Calculated properties

W7Ge in I4/mmm was studied in SOGGA11 (remark: doubtful: it includes the strain energy of another functional's geometry), where its heat of formation equals 0.15 eV atom⁻¹.

Hf3RhFe2Al3 in P-62m was studied in DFT (r2SCAN), where its bulk elastic modulus equals 162 GPa.